At the r2SCAN+rVV10 on rev-vdW-DF2 geometries level, an ordered monolayer of the carboxylic acid C13H23F3O2 (R-COOH → RCOO* + ½ H2, R = 12,12,12-trifluorododecyl) on unmodified rhodium (111) (4.6 molecules/nm², 2 per cell) (remark: this kind of calculation missed its lab check; such changes were mostly too negative) shows a change in work function on coating of 0.13 eV. According to BEEF-vdW on rev-vdW-DF2 geometries, an ordered monolayer of the carboxylic acid C3H6O2 (R-COOH → RCOO* + ½ H2, R = ethyl) on unmodified nickel (111) (3.85 molecules/nm², 1 per cell) (remark: this kind of calculation missed its lab check; such changes were mostly too negative) has a change in work function on coating of -1.22 eV.